Calculated properties

Q: What does r²SCAN give for FeAl [Pm-3m] (under uniaxial tension along [110], all other stress components relaxed) (remark: not checked against measurements; a lower, probably false magnetic state was set aside; run without spin, though a magnetic state lies lower at the highest stress; in r2SCAN an instability sets in before the peak)?
A: The engineering tensile strain at peak stress is 27.5 %.